Computed values

TASK run on complex of added oxygen and a trivalent carbon center (back-bonded to three Si) near the interface in SiO2-covered polar-face 4H-SiC, at a depth of 0.9 Å in 4H-SiC, measured from interface 2 between its C face (000-1) and SiO2 (remark: one site in one model; a lower structure may be missing; the passivant also bonds to other atoms; the same calculation in HSE06 missed its lab check) finished: transition level above valence band of 4H-SiC (0/-1) = 1.72 eV